{"formula": "Mo monomer on Mo(211)", "xc": "r2SCAN+rVV10", "remark": "the slab's magnetism may be an artefact", "nearest-neighbour distance to Mo at the saddle point for the most facile hop [angstrom]": 2.34, "hTS of the easiest hop (zero at the clean surface's outermost atom) [angstrom]": 1.05, "Bader charge at the transition state of the lowest-barrier hop [e]": -0.15, "absolute Hirshfeld spin moment of the adatom at the saddle point of the easiest hop [μB]": 0.06}